## amorphous multicomponent oxide with In, Ga and Zn cations in a mole ratio of 3:1:2, O atom (bonded to 2 In, 1 Ga and 1 Zn; 3.97 Å from the defect) at an O vacancy (charge +2; the missing O was bonded to 4 In; nearest metals In at 2.0 Å, In at 2.3 Å, In at 2.4 Å, In at 2.4 Å and Ga at 3.3 Å)
r²SCAN results
remark: such values missed their lab check; a learned potential made the glass; includes a lasting rearrangement of the glass
¹⁷O C_Q: 3.45 MHz
electric field gradient asymmetry parameter: 0.83

## rhodium selenide RhSe2 [Pnma, orthorhombic], r2SCAN-relaxed structure, b < c < a
PBEsol results
remark: it has a gap, or nearly one, in some functional, so may be no metal
specific Sharvin conductance, (111) plane: 0.109 ×10¹⁵ S/m²

## O at the Σ19 (331)[1-10] symmetric tilt grain boundary in fcc Cu, interstitial occupancy, solute areal density of 3.59×10¹⁴ cm⁻²
r2SCAN + Landauer transport results
remark: this method missed its lab check on pure metals' clean boundaries; the solute changed the boundary's structure; may not be converged
RA_doped − RA_clean: 0.152 fΩ m²
resistance–area product (RA): 0.407 fΩ m²
average probability of electron reflection: 32.0 %
ballistic Landauer conductance per unit area: 0.7868 ×10¹⁵ S/m²

## amorphous Al2O3 with 7.2 OH per nm², Mo(CO)6 adsorbed on a full inhibitor layer of benzotriazole (bound by benzotriazole + OH* → C6H4N3* + H2O; 3.6 per nm²), 1.11 nm² cell
HSE06-D3(BJ)//r2SCAN+rVV10 results
remark: not checked against measurements; one patch of a glass that a learned potential made; the slab has a lower form
non-dissociative adsorption energy (negative if bound): -0.64 eV

## N2OSi2 [Cmc21, orthorhombic], oxygen divacancy (V_O–V_O), charge +1, spin 1/2, about Cs symmetry, nucleus: N with 3 Si at 1.69 to 1.78 Å, 1.69 Å from the atom with the most spin, mean of 2 alike
r2SCAN on HSE06 geometries results
remark: this charge is never the stable one; in a test radical the isotropic part was over 25% off the all-electron value
a_iso(¹⁴N): 14.3 MHz
¹⁴N anisotropic hyperfine constant b (A∥ = a + 2b): 3.24 MHz

## an adlayer of EtCp on Co/Si-terminated CoSi2(110), 1.62 nm² cell
rev-vdW-DF2 results
work function at a coverage of 2.5 per nm²: 3.44 eV
layer-averaged Bader charge of the adsorbates at a surface density of 2.5 nm⁻²: -1.28 e
work function at a coverage of 3.1 per nm²: 3.51 eV
layer-averaged Bader charge of the adsorbates at a surface density of 3.1 nm⁻²: -1.65 e
work function at a coverage of 4.9 per nm²: 3.80 eV
layer-averaged Bader charge of the adsorbates at a surface density of 4.9 nm⁻²: -0.62 e

## polar orthorhombic (Pca21) ZrO2 with Sc on 6.25% of the cation sites and compensating vacancies on 1.56% of the O sites, (001) film at +1% biaxial strain, one quasi-random Zr30Sc2O63 cell, uniform polarization reversal through the tetragonal structure
r2SCAN+rVV10 results
VTS per cation: 34.40 Å3
calculated Eg (at the transition state): 4.24 eV

## beta-N4Si3, N on the Si site (N_Si), total spin moment of 0 μB in the +1 charge state and 1 μB in the 0 charge state
HISS + one-dimensional multiphonon theory with HSE06 coupling results
remark: a lower electronic state was found; the carrier changes its orbital on the way; such values missed their lab check badly, and real capture can be far faster
direct MPE hole capture cross section at room temperature (initial charge 0): 1.2e-14 cm²